Simulation summary

Calculations on monoclinic CsSF5 (No. 11) with r2SCAN yield an elastic modulus c44 of 5.0 GPa, an elastic modulus c55 of 3.7 GPa, an elastic modulus c66 of 8.5 GPa, an elastic modulus c15 of -0.9 GPa, an elastic modulus c25 of 1.5 GPa and an elastic modulus c35 of -4.0 GPa.
Calculations on hexagonal SnVSe2 (No. 187) with r2SCAN yield an elastic modulus c11 of 102 GPa, an elastic modulus c12 of 28.6 GPa, an elastic modulus c13 of 14.9 GPa, an elastic modulus c33 of 160 GPa and an elastic modulus c44 of 9.1 GPa.
With r2SCAN, we obtain for Gd2SCl4 (C2/c) an elastic modulus c44 of 40.4 GPa, an elastic modulus c55 of 28.6 GPa, an elastic modulus c66 of 14.6 GPa, an elastic modulus c15 of 0.5 GPa, an elastic modulus c25 of 0.3 GPa and an elastic modulus c35 of -6.0 GPa.
With r2SCAN, we obtain for Ti3MoIr (Cmcm) an elastic modulus c44 of 75.6 GPa, an elastic modulus c55 of 131 GPa and an elastic modulus c66 of 76.9 GPa.
With r2SCAN+rVV10, we obtain for triclinic C11H10Cl2CuIN2S2 (No. 2) an elastic modulus c11 of 16.3 GPa, an elastic modulus c12 of 8.0 GPa, an elastic modulus c13 of 10.6 GPa, an elastic modulus c22 of 25.3 GPa, an elastic modulus c23 of 5.1 GPa and an elastic modulus c33 of 24.0 GPa.
With r2SCAN, we obtain for orthorhombic YAg6Al6 (No. 71) an elastic modulus c44 of 35.3 GPa, an elastic modulus c55 of 49.2 GPa and an elastic modulus c66 of 44.0 GPa.
Calculations on orthorhombic Hf2GaGe3 (No. 38) with r2SCAN yield an elastic modulus c11 of 237 GPa, an elastic modulus c12 of 100 GPa, an elastic modulus c13 of 70.6 GPa, an elastic modulus c22 of 226 GPa, an elastic modulus c23 of 65.4 GPa and an elastic modulus c33 of 179 GPa.
With r2SCAN, we obtain for tetragonal Pd5Cu4Ga (No. 123) an elastic modulus c11 of 195 GPa, an elastic modulus c12 of 169 GPa, an elastic modulus c13 of 154 GPa, an elastic modulus c33 of 215 GPa, an elastic modulus c44 of 95.4 GPa and an elastic modulus c66 of 100 GPa.
Calculations on rhombohedral KGaBr4 (No. 161) with r2SCAN+rVV10 yield an elastic modulus c11 of 15.8 GPa, an elastic modulus c12 of 8.3 GPa, an elastic modulus c13 of 8.5 GPa, an elastic modulus c33 of 19.5 GPa, an elastic modulus c44 of 4.2 GPa and an elastic modulus c14 of 2.8 GPa.
With r2SCAN, we obtain for TaNbVW (F-43m) an elastic modulus c11 of 311 GPa, an elastic modulus c12 of 134 GPa and an elastic modulus c44 of 67.8 GPa.
Calculations on triclinic AgTe2Se4 (No. 2) with r2SCAN+rVV10 yield an elastic modulus c45 of 0.8 GPa, an elastic modulus c46 of 0.6 GPa and an elastic modulus c56 of -2.3 GPa.
Calculations on monoclinic Bi2CuSbO6 (No. 14) with r2SCAN yield an elastic modulus c46 of -5.7 GPa.
With r2SCAN, we obtain for triclinic Na4Cr3UO14 (No. 2) an elastic modulus c11 of 51.9 GPa, an elastic modulus c12 of 14.7 GPa, an elastic modulus c13 of 22.4 GPa, an elastic modulus c22 of 56.2 GPa, an elastic modulus c23 of 23.1 GPa and an elastic modulus c33 of 68.8 GPa.
With r2SCAN, we obtain for 6-MnP4 an elastic modulus c24 of -1.3 GPa, an elastic modulus c25 of 16.5 GPa, an elastic modulus c26 of 1.7 GPa, an elastic modulus c34 of -3.8 GPa, an elastic modulus c35 of -17.0 GPa and an elastic modulus c36 of -2.3 GPa.
With r2SCAN, we obtain for MnRhZn4 (Immm) an elastic modulus c44 of 60.3 GPa, an elastic modulus c55 of 67.3 GPa and an elastic modulus c66 of 64.4 GPa.
With r2SCAN+rVV10, we obtain for monoclinic C5H9NO2PbS (No. 4) an elastic modulus c11 of 38.4 GPa, an elastic modulus c12 of 8.5 GPa, an elastic modulus c13 of 15.1 GPa, an elastic modulus c22 of 44.6 GPa, an elastic modulus c23 of 14.3 GPa and an elastic modulus c33 of 29.5 GPa.